Simulation summary

Crystal & Space group & System & Method & Remark & Result & observed \\
\hline
Ba$_{4}$Tl$_{3}$InAs$_{4}$ & #8 & - & GGA-PBEsol & doubtful & mean electronic relative permittivity 14.07; long-wavelength refractive index (mean over directions) 3.751 & - \\
CaBiAsO$_{6}$ & #149 & - & GGA-PBEsol & - & mean electronic relative permittivity 4.371; long-wavelength refractive index (mean over directions) 2.091; birefringence (extraordinary less ordinary index) -0.360 & - \\
Rb$_{5}$NaO$_{2}$Te & #123 & - & GGA-PBEsol & doubtful & mean electronic relative permittivity 3.824; long-wavelength refractive index (mean over directions) 1.956 & - \\
B1 lead(II) telluride & - & uniaxial [110] strain of +1.5% & N12 & doubtful & mean electronic relative permittivity 27.30; long-wavelength refractive index (mean over directions) 5.225 & unstrained PbTe (Fm-3m): electronic permittivity = 32.8, refractive index = 5.64 \\
Rb$_{2}$TeS$_{2}$ & #36 & biaxially strained by +2% in the (001) plane & GGA-PBEsol & doubtful & mean electronic relative permittivity 6.426; long-wavelength refractive index (mean over directions) 2.535 & - \\
RbNa$_{2}$TaSe$_{4}$ & #121 & at 8 GPa & r²SCAN & - & mean electronic relative permittivity 4.971; long-wavelength refractive index (mean over directions) 2.230; birefringence (extraordinary less ordinary index) -0.048 & - \\
Cs$_{3}$H$_{2}$I & #164 & - & GGA-PBEsol & - & mean electronic relative permittivity 3.159; long-wavelength refractive index (mean over directions) 1.778; birefringence (extraordinary less ordinary index) 0.017 & - \\
BaCaBO$_{3}$F & #174 & - & PBEsol+U & - & mean electronic relative permittivity 2.982; long-wavelength refractive index (mean over directions) 1.727; birefringence (extraordinary less ordinary index) -0.033 & - \\
Rb$_{2}$SnBrI$_{3}$ & #71 & - & GGA-PBEsol & doubtful: two programs disagree under PBEsol & mean electronic relative permittivity 6.041; long-wavelength refractive index (mean over directions) 2.458 & - \\
BaCaSiS4 & P21/m & - & GGA-PBEsol & - & mean electronic relative permittivity 5.149; long-wavelength refractive index (mean over directions) 2.269 & - \\
Ba2CaF6 & Immm & - & r²SCAN+D3(BJ)-ATM & - & mean electronic relative permittivity 2.274; long-wavelength refractive index (mean over directions) 1.508 & - \\
BaPtSe6 & P-1 & - & GGA-PBEsol & doubtful & mean electronic relative permittivity 12.00; long-wavelength refractive index (mean over directions) 3.464 & - \\